{"compound": "BaPdCuGe2", "space_group": "I-4m2", "method": "r2SCAN", "5d-projected local density of states at the Fermi level per eV per barium atom": 0.61, "4d-projected local density of states at the Fermi level per eV per palladium atom": 0.37, "3d-projected local density of states at the Fermi level per eV per copper atom": 0.20, "4s-projected local density of states at the Fermi level per eV per germanium atom": 0.049, "4p-projected local density of states at the Fermi level per eV per germanium atom": 0.68}
{"compound": "Ti2WCu", "space_group": "Fm-3m", "method": "r2SCAN", "3d-projected local density of states at the Fermi level per eV per titanium atom": 0.85, "5d-projected local density of states at the Fermi level per eV per tungsten atom": 0.40, "3d-projected local density of states at the Fermi level per eV per copper atom": 0.18}